hybrid DFT (HSE06) gives a three-coordinated Si dangling-bond site (all three neighbours O) near the interface of SiO$_{2}$ on a Si(001) substrate, interface model 2 (2.6 Å into the amorphous SiO2 from interface 1, total charge +1, reaction: Si-H → bare Si + H on a nearby anion) (remark: one path at one site in one model; this method missed its lab check) a ΔE$_{TS}$ vs. neutral passivated site and a hole at the Si valence band maximum of 3.67 eV.